{"formula": "beta-Ga2O3", "sg": "C2/m", "case": "Zn interstitial defect", "xc": "DFT-HSE06", "remark": "further charges may be stable", "transition level above valence band (+2/+1) [eV]": 4.09, "transition level below conduction band (+2/+1) [eV]": 0.12, "transition level above valence band (+1/0) [eV]": 4.18, "transition level below conduction band (+1/0) [eV]": 0.03}
{"formula": "MgO", "sg": "Fm-3m", "case": "interstitial H", "xc": "r²SCAN with HSE06 band edges", "transition level above valence band (+1/-1) [eV]": 4.83, "transition level below conduction band (+1/-1) [eV]": 1.71}
{"formula": "CsYCdSe3", "sg": "Cmcm", "case": "Co incorporated on the Y sublattice", "xc": "r²SCAN+rVV10 with HSE06 band edges", "transition level above valence band (+2/0) [eV]": 0.16, "transition level below conduction band (+2/0) [eV]": 2.98, "transition level above valence band (0/-1) [eV]": 1.01, "transition level below conduction band (0/-1) [eV]": 2.13, "transition level above valence band (-1/-2) [eV]": 2.50, "transition level below conduction band (-1/-2) [eV]": 0.63}
{"formula": "CsPrS2", "sg": "R-3m", "case": "Cs self-interstitial", "xc": "DFT-HSE06", "remark": "4f levels left out", "transition level above valence band (+1/0) [eV]": 2.96, "transition level below conduction band (+1/0) [eV]": 0.04}
{"formula": "NaBa3TaO6", "sg": "R-3c", "case": "F incorporated on the O sublattice", "xc": "r²SCAN with HSE06 band edges", "remark": "further charges may be stable", "transition level above valence band (+1/0) [eV]": 4.58, "transition level below conduction band (+1/0) [eV]": 0.35}
{"formula": "LaPS4", "sg": "I41/acd", "case": "Cl incorporated on the S sublattice, on the 32g position, fractional coordinates 0.1, 0.11, 0.0", "xc": "r²SCAN+rVV10 with HSE06 band edges", "transition level above valence band (+1/0) [eV]": 1.95, "transition level below conduction band (+1/0) [eV]": 1.59, "transition level above valence band (0/-1) [eV]": 2.02, "transition level below conduction band (0/-1) [eV]": 1.52}
{"formula": "cubic In2O3", "case": "complex of Mo incorporated on the In sublattice and an O self-interstitial", "xc": "DFT-r2SCAN", "transition level above valence band (+3/+1) [eV]": 0.33, "transition level above valence band (+1/0) [eV]": 1.82}
{"formula": "MgMoN2", "sg": "P63/mmc", "case": "Li on Mg's site", "xc": "DD-RSH-CAM", "transition level above valence band (0/-1) [eV]": 0.03, "transition level below conduction band (0/-1) [eV]": 1.24}
{"formula": "B-Ta2O5", "case": "Al incorporated on the Ta sublattice", "xc": "DFT-HSE06", "remark": "further charges may be stable", "transition level above valence band (0/-1) [eV]": 1.12, "transition level below conduction band (0/-1) [eV]": 3.58, "transition level above valence band (-1/-2) [eV]": 1.26, "transition level below conduction band (-1/-2) [eV]": 3.44}
{"formula": "CsOH·2H2O", "sg": "Pca21", "case": "O vacancy defect, 4a (0.2, 0.19, 0.69)", "xc": "DFT-HSE06", "remark": "further charges may be stable", "transition level above valence band (+2/0) [eV]": 3.77, "transition level below conduction band (+2/0) [eV]": 2.65}
{"formula": "diamond (C)", "case": "complex of N at a substitutional site and Sn at a substitutional site", "xc": "DFT-HSE06", "transition level above valence band (+1/0) [eV]": 3.50, "transition level below conduction band (+1/0) [eV]": 1.81, "transition level above valence band (0/-1) [eV]": 3.82, "transition level below conduction band (0/-1) [eV]": 1.48}
{"formula": "Sr2NdTaO6", "sg": "P21/c", "case": "Mg on Nd's site", "xc": "r²SCAN with HSE06 band edges", "remark": "4f levels left out", "transition level above valence band (0/-1) [eV]": 1.13, "transition level below conduction band (0/-1) [eV]": 4.14}
{"formula": "β-HfMo2O8", "sg": "C2/c", "case": "interstitial Hf", "xc": "r²SCAN with HSE06 band edges", "transition level above valence band (+4/+3) [eV]": 2.70, "transition level below conduction band (+4/+3) [eV]": 1.67, "transition level above valence band (+3/+2) [eV]": 2.74, "transition level below conduction band (+3/+2) [eV]": 1.64, "transition level above valence band (+2/+1) [eV]": 3.22, "transition level below conduction band (+2/+1) [eV]": 1.16}
{"formula": "Sr2B5O9(OH)·H2O", "sg": "P1", "case": "F incorporated on the O sublattice, 1a (0.85, 0.21, 0.21)", "xc": "r²SCAN with HSE06 band edges", "transition level above valence band (+1/-1) [eV]": 3.80, "transition level below conduction band (+1/-1) [eV]": 3.16}
{"formula": "K2LiAlH6", "sg": "R-3m", "case": "Al on Li's site", "xc": "r²SCAN with HSE06 band edges", "remark": "further charges may be stable", "transition level above valence band (+2/0) [eV]": 2.71, "transition level below conduction band (+2/0) [eV]": 0.98}
{"formula": "MgCd3Te4", "sg": "I-42m", "case": "Co on Mg's site", "xc": "DFT-HSE06", "transition level above valence band (0/-1) [eV]": 1.87, "transition level below conduction band (0/-1) [eV]": 0.15}